1. orthorhombic Zn₄RhNi₃ (space group Pmmm, no. 47), (111)-oriented surface, spin-restricted: r²SCAN work function 4.65 eV
2. IrSb2 (space group P21/c): HSE06 a-axis lattice thermal conductivity at 300 K (BTE, HSE06) 21.27 W m⁻¹ K⁻¹, κ_lat along the b axis at 300 K from the phonon Boltzmann equation in HSE06 22.90 W m⁻¹ K⁻¹, HSE06 κph(300 K) along the crystallographic c axis from the Peierls–Boltzmann equation 23.29 W m⁻¹ K⁻¹, phonon MFP at 50% of cumulative κL at 300 K from the HSE06 Boltzmann transport equation 116.4 nm, isotropic average of κl at 300 K in the absence of isotopic disorder (HSE06 Boltzmann transport calculation) 22.21 W m⁻¹ K⁻¹, relative contribution of four-phonon processes to the scattering of heat-carrying modes at 300 K, from the Boltzmann transport equation with HSE06 3.2 %
3. monoclinic Ga₃InN₄ (space group Cm, no. 8), (111̄)-oriented surface: r²SCAN γ_surf 1.63 J m-2
4. filled skutterudite Co₄KSb₁₂, (100)-oriented surface, spin-restricted: PBEsol γ_surf 0.82 J m-2
5. rhombohedral Nb₂ZrC₂ (space group R3̄m, no. 166), spin-orbit: if heavy: r²SCAN electrical resistivity due to phonon scattering at 300 K in the direction of highest conductivity (r²SCAN plus any spin-orbit coupling correction) 16.99 micro-ohm cm, resistivity along the most resistive direction divided by that along the least resistive (r²SCAN, any spin-orbit correction included) 1.24, ρph(77 K) from Ziman's formula (r2SCAN, with any SOC correction) 1.54 micro-ohm cm, (1/ρ)(dρ/dT) of the phonon-limited resistivity at 300 K in r2SCAN with any SOC correction 0.459 % per K, electron Drude lifetime τD at T = 300 K from r2SCAN, with spin–orbit correction if any 20.2 fs, plasma frequency (r2SCAN, with any SOC correction) 3.65 eV
6. hexagonal Al₂ScB₆ (space group P6/mmm, no. 191): r²SCAN width of the hyperbolic energy window 0.00 eV, CIELAB chroma 15, CIELAB L* 65, CIELAB a* 11, lowest principal plasma energy 5.64 eV, intermediate principal plasma energy normalized to the largest 0.87
7. cubic Cu₃La₃Sb₄ (space group I4̄3d, no. 220): r²SCAN B0 74 GPa
8. CsAgThS3 (space group Cmcm): r2SCAN+rVV10, from the elastic constants polycrystalline longitudinal sound velocity 3.41 km/s, S-wave velocity VS of the polycrystalline aggregate 2.00 km/s, elastic Debye temperature 210 K